PET-MAD-S 1.6 (machine-learned potential) run on ZnNbSc₂ (P4/mmm) finished: second-order elastic constant C44 = 63.32 GPa, νH = 0.318, polycrystalline longitudinal sound velocity = 4.942 km/s, aggregate shear-wave velocity VS = 2.551 km/s, θD from the mean sound velocity = 315.6 K
MACE-MPA-0 (machine-learned potential) run on Mg₂NiRh (P4/mmm) finished: second-order elastic constant C44 = 70.72 GPa, νH = 0.294, polycrystalline longitudinal sound velocity = 5.188 km/s, aggregate shear-wave velocity VS = 2.800 km/s, θD from the mean sound velocity = 379.2 K
PET-OMAD-S (machine-learned potential) run on VNb₂C₃ (P3̄m1) finished: second-order elastic constant C44 = 191.4 GPa, νH = 0.267, polycrystalline longitudinal sound velocity = 8.179 km/s, aggregate shear-wave velocity VS = 4.613 km/s, θD from the mean sound velocity = 703.0 K
rVV10 run on ScGeSe3 (R-3) finished: second-order elastic constant C44 = 9.47 GPa, maximum zone-centre vibrational frequency of the computational cell = 301.0 1/cm, νH = 0.264
MACE-MPA-0 (machine-learned potential) run on TlCdCsCl₆ (P312) finished: second-order elastic constant C44 = 3.34 GPa, νH = 0.281, polycrystalline longitudinal sound velocity = 2.047 km/s, aggregate shear-wave velocity VS = 1.130 km/s, θD from the mean sound velocity = 112.1 K
PET-OMat-S (machine-learned potential) run on Cu₂Sr₂PAs (P6̄m2) finished: second-order elastic constant C44 = 34.70 GPa, νH = 0.225, polycrystalline longitudinal sound velocity = 4.701 km/s, aggregate shear-wave velocity VS = 2.800 km/s, θD from the mean sound velocity = 330.0 K
PET-MAD-S 1.6 (machine-learned potential) run on RbNaZnF6 (P312) finished: second-order elastic constant C44 = 11.44 GPa, νH = 0.337, polycrystalline longitudinal sound velocity = 3.338 km/s, aggregate shear-wave velocity VS = 1.653 km/s, θD from the mean sound velocity = 212.3 K
HSE06 hybrid DFT run on MnMoV₂ (F4̄3m) finished: second-order elastic constant C44 = 57.42 GPa, νH = 0.345, polycrystalline longitudinal sound velocity = 6.730 km/s, aggregate shear-wave velocity VS = 3.276 km/s, θD from the mean sound velocity = 468.7 K
PET-OMat-S (machine-learned potential) run on AuCo₂MnN (P4/mmm) finished: second-order elastic constant C44 = 71.03 GPa, νH = 0.295, polycrystalline longitudinal sound velocity = 5.038 km/s, aggregate shear-wave velocity VS = 2.718 km/s, θD from the mean sound velocity = 398.6 K
PET-MAD-S 1.6 (machine-learned potential) run on Ga₃B₂NAs₄ (R3m) finished: second-order elastic constant C44 = 65.60 GPa, νH = 0.225, estimated Vickers hardness (empirical correlation) = 10.43 GPa, polycrystalline longitudinal sound velocity = 5.974 km/s, aggregate shear-wave velocity VS = 3.558 km/s, θD from the mean sound velocity = 460.0 K
PET-OMAD-S (machine-learned potential) run on ordered Hf₀.₅Zr₁.₅Pd (P4mm) finished: second-order elastic constant C44 = 69.68 GPa, νH = 0.363, polycrystalline longitudinal sound velocity = 4.272 km/s, aggregate shear-wave velocity VS = 1.983 km/s, θD from the mean sound velocity = 247.9 K
rVV10 run on ZnSrAsI (R3̄m) finished: second-order elastic constant C44 = 8.50 GPa, νH = 0.299
PET-OMAD-S (machine-learned potential) run on Ga₄CdP₄Se (R3m) finished: second-order elastic constant C44 = 33.17 GPa, νH = 0.273, polycrystalline longitudinal sound velocity = 5.181 km/s, aggregate shear-wave velocity VS = 2.897 km/s, θD from the mean sound velocity = 345.6 K
SevenNet-l3i5 (machine-learned potential) run on NiRh₂Sb (I4/mmm) finished: second-order elastic constant C44 = 61.06 GPa, νH = 0.392, polycrystalline longitudinal sound velocity = 4.878 km/s, aggregate shear-wave velocity VS = 2.056 km/s, θD from the mean sound velocity = 281.3 K
SevenNet-l3i5 (machine-learned potential) run on strontium zincate (P3₁21) finished: second-order elastic constant C44 = 30.45 GPa, maximum zone-centre vibrational frequency of the computational cell = 592.4 1/cm, νH = 0.354, polycrystalline longitudinal sound velocity = 5.152 km/s, aggregate shear-wave velocity VS = 2.448 km/s, θD from the mean sound velocity = 326.6 K
MACE-MPA-0 (machine-learned potential) run on Ni₂IrY₃ (P4/mmm) finished: second-order elastic constant C44 = 28.89 GPa, νH = 0.342, polycrystalline longitudinal sound velocity = 4.107 km/s, aggregate shear-wave velocity VS = 2.013 km/s, θD from the mean sound velocity = 248.4 K
PET-OMat-S (machine-learned potential) run on AlGa₅N₂P₄ (P3m1) finished: second-order elastic constant C44 = 46.59 GPa, νH = 0.261, estimated Vickers hardness (empirical correlation) = 7.561 GPa, polycrystalline longitudinal sound velocity = 6.134 km/s, aggregate shear-wave velocity VS = 3.488 km/s, θD from the mean sound velocity = 442.7 K
PET-OMat-S (machine-learned potential) run on RhRuLa₂Ge₂ (P4̄m2) finished: second-order elastic constant C44 = 20.69 GPa, νH = 0.262, polycrystalline longitudinal sound velocity = 3.754 km/s, aggregate shear-wave velocity VS = 2.132 km/s, θD from the mean sound velocity = 250.9 K
DFT (PBEsol) run on Ga2AlPSb2 (P3m1) finished: second-order elastic constant C44 = 30.49 GPa, νH = 0.259, estimated Vickers hardness (empirical correlation) = 5.284 GPa, polycrystalline longitudinal sound velocity = 4.757 km/s, aggregate shear-wave velocity VS = 2.715 km/s, θD from the mean sound velocity = 304.4 K
PET-OMat-S (machine-learned potential) run on Ag2Al7 (P-31m) finished: second-order elastic constant C44 = 25.37 GPa, νH = 0.368, polycrystalline longitudinal sound velocity = 4.952 km/s, aggregate shear-wave velocity VS = 2.262 km/s, θD from the mean sound velocity = 297.1 K
PET-OMat-S (machine-learned potential) run on Pd3Al (I4/mcm) finished: second-order elastic constant C44 = 53.23 GPa, νH = 0.369, polycrystalline longitudinal sound velocity = 4.741 km/s, aggregate shear-wave velocity VS = 2.163 km/s, θD from the mean sound velocity = 294.7 K
MACE-MPA-0 (machine-learned potential) run on Pt₃HfMg₂ (P4/mmm) finished: second-order elastic constant C44 = 56.68 GPa, νH = 0.368
MACE-MPA-0 (machine-learned potential) run on AlInMgO₄ (R3m) finished: second-order elastic constant C44 = 72.91 GPa, νH = 0.311, polycrystalline longitudinal sound velocity = 7.163 km/s, aggregate shear-wave velocity VS = 3.752 km/s, θD from the mean sound velocity = 553.0 K
PET-OMAD-S (machine-learned potential) run on InRhIrTi (I4̄m2) finished: second-order elastic constant C44 = 101.0 GPa, νH = 0.322, polycrystalline longitudinal sound velocity = 5.029 km/s, aggregate shear-wave velocity VS = 2.579 km/s, θD from the mean sound velocity = 346.1 K